Ca2Mg2SiGe (space group Pmc21), on the lattice of Sr2Mg2SiGe
functional: DFT (PBEsol)
lowest optical phonon frequency at Γ (imaginary shown as negative): 91.50 cm^-1